| Crystal | Space group | Method | Remark | Result |
|---|---|---|---|---|
| Cd2GeSiAs2P2 | C2 | r2SCAN+SOC | - | mh* (harmonic average over directions) 0.189 m₀; mixing enthalpy with respect to I-4 Cd2GeSiP4 and I-4 Cd2GeSiAs4 6.062 meV per atom |
| Ba6Se3TeS2 | C2/m | MS2 | doubtful | mh* (harmonic average over directions) 0.580 m₀ |
| C5As4 | R3c, #161 | rVV10 | - | mh* (harmonic average over directions) 0.849 m₀; modulus of rigidity (Hill average) 2.62 GPa; Hill Young's modulus EH 7.15 GPa; elastic constant C11 11.25 GPa; elastic constant C12 8.54 GPa |
| Cu3VS2Te2 | Cmm2, #35 | mBEEF | - | mh* (harmonic average over directions) 0.462 m₀ |